- Sr2LaNbO6 (C2/m): vdW-DF-cx hole conductivity effective mass (directional harmonic mean) 3.140 m0
- CaYIr3Rh (R3m): DFT (LDA) (remark: doubtful: it includes the strain energy of another functional's geometry) energy relative to the composition-weighted average of CaYIr4 and CaYRh4 in their F-43m forms -8.219 meV atom⁻¹
- Cr2Rh (Fd-3m): DFT-PBEsol compression modulus 277 GPa
- SrNi2Si2N (I4/mmm), uniaxially strained by +3% along [100], zero transverse strain: hybrid DFT (HSE06) calculated VBM–CBM gap 0.00 eV
- Mg3Ti2 (R-3m): SevenNet-l3i5 (machine-learned potential) (remark: without LO-TO splitting) ω_max(Γ) 246 cm^-1
- PdAu5 (Cmmm): DFT (r2SCAN) (remark: without LO-TO splitting) ω_max(Γ) 158 cm^-1
- NaLaSe2 (R-3m): r²SCAN+D3(BJ) enthalpy of formation -2.04 eV per atom
- Sr2ZnAl6 (C2/m), lattice parameters set to Ca2ZnAl6 values: DFT (r2SCAN) electron-phonon resistivity at 300 K 17.3 uOhm cm
- Sr4Bi2O (I4/mmm): HSE12+SOC calculated VBM–CBM gap 1.11 eV
- Zr2Hf3TiO2 (Imm2): MACE-MPA-0 (machine-learned potential) aggregate shear-wave velocity VS 2.286 km/s, Debye temperature (elastic) 298.4 K
- ordered Si0.1Ge0.9 (R3m): hybrid DFT (HSE06) calculated VBM–CBM gap 0.85 eV
- MgZn2SeTe2 (Imm2), sheared by +6.75% between the [100] and [010] axes: DFT-PBEsol (remark: without LO-TO splitting) ω_max(Γ) 271 cm^-1
- In2SnBi2 (C2/m), (100) biaxial strain, ε = +0.5%: DFT (r2SCAN) (remark: doubtful) density of states within about 0.2 eV of the Fermi energy 0.403 states/eV per atom
- Nb5Hf (C2/m), -1.5% [100] uniaxial strain: DFT-PBEsol (remark: without LO-TO splitting) ω_max(Γ) 199 cm^-1
- Ag2ZnSnTe4 (I-42m): PET-OMat-S (machine-learned potential) (remark: without LO-TO splitting) ω_max(Γ) 173 cm^-1
- Al2CO (P-4m2): TM calculated Eg (direct) 1.369 eV